First-principles data

crystal & symmetry & case & functional & remark & result \\
\hline
β-gallia & - & $\mathrm{Mg_{Ga}}$–$\mathrm{Zn_{Ga}}$ complex, charge -1, spin 1/2, on the Ga site with 4 O at a mean 1.84 Å and the Ga site with 6 O at a mean 2.00 Å, about C1 symmetry & HSE & - & total gallium spin population -0.01 electrons; total magnesium spin population 0.00 electrons; total oxygen spin population 1.01 electrons; total zinc spin population 0.01 electrons \\
ordered Hf$_{0.5}$Zr$_{0.5}$O$_2$ & Pc & $\mathrm{Ga_{Hf}}$–$\mathrm{H_{i}}$ complex, polar orthorhombic phase, Hf and Zr in alternate (001) planes, charge +1, spin 1/2, about C1 symmetry & r²SCAN on HSE06 geometries & a lower, rearranged state exists & total gallium spin population 0.00 electrons; total hydrogen spin population 0.00 electrons; total hafnium spin population -0.02 electrons; total oxygen spin population 1.03 electrons; total zirconium spin population -0.01 electrons \\